{"compound": "Nd5SiTe5", "space_group": "C2/m, #12", "method": "r2SCAN", "remark": "4f moments left out", "total magnetic moment per atom [Bohr magnetons per atom]": 0.00}
{"compound": "tetragonal silver indium sulfide", "method": "r²SCAN+rVV10", "D_calc [g/cm3]": 4.91, "energy above the lowest-energy combination of other phases [meV/atom]": -11, "cohesive energy Ec [eV atom⁻¹]": 3.53, "observed": "density 5 g/cm³ (chalcopyrite, low-temperature form)"}